Computed values

monoclinic ZrO2 in P21/c, Si on Zr's site next to Si on Zr's site, charge -1, spin 1/2, about C1 symmetry, nucleus: Zr with 7 O at 2.02 to 2.29 Å, 3.26 Å from the atom with the most spin by DD-PBE0 on HSE06 geometries (remark: hardly checked against measurements for such a metal; this charge is never the stable one; much of the isotropic part may be the PAW potential's error; the isotropic part is numerically unsure by about 3 MHz; the orbital term is left out, and may be large; the isotropic part lacks core polarization) → isotropic component of the ⁹¹Zr hyperfine tensor 21.9 MHz
ordered Hf0.5Zr0.5O2 in Pc, H interstitial paired with Al on the Hf site (H(i)–Al(Hf)), polar orthorhombic phase, Hf and Zr in alternate (001) planes, charge -1, spin 1/2, about C1 symmetry, nucleus: Zr with 7 O at 2.04 to 2.31 Å, 3.55 Å from the atom with the most spin by DFT-HSE06 (remark: hardly checked against measurements for such a metal; this charge is never the stable one; much of the isotropic part may be the PAW potential's error; the isotropic part is numerically unsure by about 3 MHz; the orbital term is left out, and may be large; the isotropic part lacks core polarization) → isotropic component of the ⁹¹Zr hyperfine tensor -7.58 MHz